[DFT (LDA)] rhombohedral CdGePAs [R3m], external pressure of 2 GPa: calculated band gap = 0.00 eV
[DFT-HSE06] tetragonal ScSi2TaO8 [I-4m2], -2% uniaxial strain parallel to [001]: calculated band gap = 5.25 eV
[DFT-PBEsol] monoclinic YLuTa2O8 [P2], (010) biaxial strain, ε = +2.4%: calculated band gap = 3.94 eV
[HSE06@PBE] MgCdB4C4 [P2/m]: calculated band gap = 1.05 eV